DFT results

O-centered Hf₂O dangling bond near the monolayer MoS2–amorphous HfO2 interface after H addition, 1.2 Å into the amorphous HfO2 from interface 2 by HSE06+D3(BJ) (remark: one site in one model; a lower structure may be missing; not checked against measurements) → binding energy (positive if bound) relative to interstitial H 5.4 Å into the amorphous HfO2 (Fermi level at mid-gap of monolayer MoS2) 0.41 eV, binding energy (positive if bound) relative to interstitial H 5.4 Å into the amorphous HfO2 (Fermi level at the CBM of monolayer MoS2) 0.41 eV